DFT results

crystal	space group	system	theory	result
Pt4S5Te3	P3m1	-	r2SCAN+rVV10	density of states within about 0.4 eV of the Fermi level 0.213 states/eV per atom
Rh3Pd3Zn3InGa2	Cmm2	-	r²SCAN	density of states within about 0.4 eV of the Fermi level 0.329 states/eV per atom; highest zone-centre vibration of the computed cell 233.8 cm⁻¹; energy of mixing from RhPdZnGa and RhPdZnIn in the P4mm structure 17.54 meV/atom
hexagonal zirconium monoxide	-	-	GGA-PBEsol	density of states within about 0.4 eV of the Fermi level 0.109 states/eV per atom
Ta3NbAs4O4	P1	-	GGA-PBEsol	density of states within about 0.4 eV of the Fermi level 0.405 states/eV per atom
Co3Pt3Ni2	Fmmm	-	HSE	density of states within about 0.4 eV of the Fermi level 0.242 states/eV per atom; spin polarisation near the Fermi level -14.71 %; largest spin moment on one atom 2.372 μB
TaNbRh2In	Cmcm	-	DFT-LDA	density of states within about 0.4 eV of the Fermi level 0.764 states/eV per atom
InGe2	C2/m	-	r²SCAN	density of states within about 0.4 eV of the Fermi level 0.448 states/eV per atom
Sr7CaAs4	R3m	-	GGA-PBEsol	density of states within about 0.4 eV of the Fermi level 0.576 states/eV per atom; shear modulus (Hill average) 8.11 GPa; Young's modulus (Hill average) 20.85 GPa; elastic constant C11 42.84 GPa; elastic constant C12 13.78 GPa; elastic constant C13 5.95 GPa
W2Sn2Te5Se3	Pm	-	GGA-PBEsol	density of states within about 0.4 eV of the Fermi level 0.364 states/eV per atom
HfZrAl	Pm	-	GGA-PBEsol	density of states within about 0.4 eV of the Fermi level 0.805 states/eV per atom; highest zone-centre vibration of the computed cell 325.3 cm⁻¹; energy of mixing from Zr2Al and Hf2Al in the P-62m structure 10.01 meV/atom
Pb2SiGe3	P3m1	-	r2SCAN+rVV10	density of states within about 0.4 eV of the Fermi level 0.133 states/eV per atom
Sn5C4Si3	P3m1	-	r2SCAN+rVV10	density of states within about 0.4 eV of the Fermi level 0.253 states/eV per atom
MoCo3	I4/mmm	-	GGA-PBEsol	density of states within about 0.4 eV of the Fermi level 1.138 states/eV per atom; spin polarisation near the Fermi level -15.40 %; largest spin moment on one atom 0.961 μB
Ba3Pt3AlZn2In3	Cm	-	optB88-vdW	density of states within about 0.4 eV of the Fermi level 0.583 states/eV per atom
Ni2PtAg3Bi6	R-3	biaxially strained by -1% in the (0001) plane	r2SCAN+SOC	density of states within about 0.4 eV of the Fermi level 0.371 states/eV per atom; energy relative to the unstrained cell 1.446 meV/atom; mean in-plane stress, positive in tension -1.038 GPa
GaAl5N5P	P3m1	(0001) plane strained biaxially by +3%, remaining dimensions unchanged	HSE12	density of states within about 0.4 eV of the Fermi level 0.016 states/eV per atom
Ta2NbSnS8	Pmm2	on the lattice of Ta2NbVS8	r2SCAN+rVV10	density of states within about 0.4 eV of the Fermi level 0.466 states/eV per atom
Y2Ni4Si2AsP	Amm2	-	r²SCAN	density of states within about 0.4 eV of the Fermi level 0.477 states/eV per atom; highest zone-centre vibration of the computed cell 388.5 cm⁻¹; energy of mixing from YNi2SiP and YNi2SiAs in the I4mm structure -0.070 meV/atom
Pt4S2Se5Te	P3m1	(0001) plane strained biaxially by +1.5%, remaining dimensions unchanged	rVV10	density of states within about 0.4 eV of the Fermi level 0.316 states/eV per atom; energy relative to the unstrained cell 6.140 meV/atom; mean in-plane stress, positive in tension 2.941 GPa
ScNbGe	P4/nmm	-	GGA-PBEsol	density of states within about 0.4 eV of the Fermi level 0.773 states/eV per atom
HfTa2Nb3N6	P-6m2	-	OFR2	density of states within about 0.4 eV of the Fermi level 0.226 states/eV per atom
BeCu2GeSe4	I-42m	-	GGA-PBEsol	density of states within about 0.4 eV of the Fermi level 0.188 states/eV per atom; shear modulus (Hill average) 32.34 GPa; Young's modulus (Hill average) 84.52 GPa; elastic constant C11 98.54 GPa; elastic constant C12 57.02 GPa; elastic constant C13 59.83 GPa
Sn5GeSi3C3	Cm	(010) plane strained biaxially by +2%, remaining dimensions unchanged	PBEsol+D3(BJ)	density of states within about 0.4 eV of the Fermi level 0.133 states/eV per atom
Ti2Mo2S5Te3	P3m1	-	DFT-LDA	density of states within about 0.4 eV of the Fermi level 0.485 states/eV per atom
In2Sc3P4N	Cm	-	r²SCAN	density of states within about 0.4 eV of the Fermi level 0.162 states/eV per atom
rhenium trioxide	P4/mmm	-	MS1	density of states within about 0.4 eV of the Fermi level 0.217 states/eV per atom; energy relative to the Pm-3m structure -3.26 meV/atom
Co5Si	P2/m	-	r²SCAN	density of states within about 0.4 eV of the Fermi level 0.735 states/eV per atom; spin polarisation near the Fermi level -54.49 %; highest zone-centre vibration of the computed cell 338.9 cm⁻¹; largest spin moment on one atom 1.753 μB
Ti2TaNbGe4As4	I4mm	-	GGA-PBEsol	density of states within about 0.4 eV of the Fermi level 0.292 states/eV per atom; shear modulus (Hill average) 89.99 GPa; Young's modulus (Hill average) 222.6 GPa; highest zone-centre vibration of the computed cell 315.4 cm⁻¹; energy of mixing from TiNbGe2As2 and TiTaGe2As2 in the P4mm structure -0.332 meV/atom; Poisson's ratio (Hill average) 0.237
ZrVB4	P6/mmm	SL with (m, n) = (1, 1)	rev-vdW-DF2	density of states within about 0.4 eV of the Fermi level 0.333 states/eV per atom
Zr3TiAu4Al4	C2/m	-	GGA-PBEsol	density of states within about 0.4 eV of the Fermi level 0.729 states/eV per atom; spin polarisation near the Fermi level -0.96 %; shear modulus (Hill average) 53.38 GPa; Young's modulus (Hill average) 141.4 GPa; highest zone-centre vibration of the computed cell 337.3 cm⁻¹; largest spin moment on one atom 0.149 μB
ZrPdZnIn	Imm2	-	HSEsol	density of states within about 0.4 eV of the Fermi level 0.296 states/eV per atom
BaAlAs2O8	P-3m1	-	r²SCAN	density of states within about 0.4 eV of the Fermi level 0.564 states/eV per atom